Simulation summary

With DFT-PBEsol, we obtain for a film with its surfaces parallel to the (001) planes of Ag2In (about 12 Å thick ({0001} on the underlying hexagonal axes), with Ga for the outermost In) a vacuum work function of 4.47 eV.
With DFT-PBEsol, we obtain for the (100) surface plane of CeFe2P2 in I4/mmm (3.8 Å film) a vacuum work function of 4.55 eV.
With HSEsol, we obtain for the (100) surface plane of La6AgGa in I4/mmm (13.3 Å film) a vacuum work function of 2.93 eV.
Calculations on the (110) surface of CoPtCu in P4mm (3.8 Å film) with DFT-PBEsol yield a vacuum work function of 5.21 eV.